Computed values

Ca2Mg3H10 (space group C2/m); r2SCAN shifted to the HSE06 gap; index of refraction at 589 nm for light polarized 51° from the c-axis 2.05; refractive index at 589 nm for light polarized at 30° to a 2.06; n (E ∥ b, λ = 589 nm) 2.07
LiMnVO4 (space group Cmcm, orthorhombic); r2SCAN+U shifted to the HSE06 gap; index of refraction for a-polarized light (589 nm) 2.17; n (E ∥ b, λ = 589 nm) 2.23; c-axis refractive index at 589 nm 2.13
C12H10MnN4O10 (space group C2/c, monoclinic); r2SCAN+rVV10 shifted to the HSE06 gap; n (E ∥ b, λ = 589 nm) 1.70; index of refraction at 589 nm for light polarized 32° from the c-axis 1.75; refractive index at 589 nm for light polarized at 56° to a 1.89
CsZnScTe2Se (space group Cmcm, orthorhombic); r2SCAN+rVV10 shifted to the HSE06 gap; index of refraction for a-polarized light (589 nm) 3.28; n (E ∥ b, λ = 589 nm) 2.75; c-axis refractive index at 589 nm 2.99
RbPb2VCl8 (space group P2/m, monoclinic); r2SCAN+U+rVV10 shifted to the HSE06 gap; index of refraction at 589 nm for light polarized 32° from the c-axis 1.92; n (E ∥ b, λ = 589 nm) 1.95; refractive index at 589 nm for light polarized at 33° to a 1.96
Sr3Fe2O8 (space group R-3m); r2SCAN+U shifted to the HSE06 gap; refractive index for 589 nm light polarised normal to the c axis 2.13; c-axis refractive index at 589 nm 1.05
NiPd2F8 (space group C2/m, monoclinic); r2SCAN+U shifted to the HSE06 gap; refractive index at 589 nm nearly parallel to a* 2.05; 589 nm refractive index along an indicatrix axis inclined at 4° to b 2.08; c-axis refractive index at 589 nm 2.95
KTl2BSe3 (space group P21/m); r2SCAN+rVV10 shifted to the HSE06 gap; refractive index at 589 nm for light polarized at 37° to a 2.74; index of refraction at 589 nm for light polarized 44° from the c-axis 3.14; n (E ∥ b, λ = 589 nm) 3.54
EuGeN2 (space group I-42d); r2SCAN shifted to the HSE06 gap; refractive index for 589 nm light polarised normal to the c axis 2.75; c-axis refractive index at 589 nm 2.54
BaAg2GaF8 (space group P-1, triclinic); r2SCAN shifted to the HSE06 gap; index of refraction at 589 nm for light polarized 15° from the c-axis 1.06; refractive index at 589 nm for light polarized at 21° to a 1.55; 589 nm refractive index along an indicatrix axis inclined at 22° to b 1.63
Ba2SrCaS4 (space group P2/m); r2SCAN+rVV10 shifted to the HSE06 gap; n (E ∥ b, λ = 589 nm) 2.21; index of refraction for a-polarized light (589 nm) 2.21; n(589 nm, E ⊥ ab) 2.22
SnBSe3 (space group P1); r2SCAN+rVV10 shifted to the HSE06 gap; index of refraction at 589 nm for light polarized 42° from the c-axis 3.29; refractive index at 589 nm for light polarized at 6° to a 3.72; 589 nm refractive index along an indicatrix axis inclined at 21° to b 3.55
FrSrAsO4 (space group P21/m, monoclinic); r2SCAN shifted to the HSE06 gap; n (E ∥ b, λ = 589 nm) 1.67; index of refraction at 589 nm for light polarized 39° from the c-axis 1.68; refractive index at 589 nm for light polarized at 22° to a 1.70
CsBe2SbBr8 (space group R-3, rhombohedral); r2SCAN shifted to the HSE06 gap + spin-orbit coupling; refractive index for 589 nm light polarised normal to the c axis 2.20; c-axis refractive index at 589 nm 2.23
YBi2O4At (space group P4/mmm); r2SCAN shifted to the HSE06 gap; refractive index for 589 nm light polarised normal to the c axis 2.91; c-axis refractive index at 589 nm 2.65
Na4PdP2S8 (space group P-1, triclinic); r2SCAN shifted to the HSE06 gap; 589 nm refractive index along an indicatrix axis inclined at 35° to b 2.11; refractive index at 589 nm for light polarized at 26° to a 2.17; index of refraction at 589 nm for light polarized 44° from the c-axis 2.45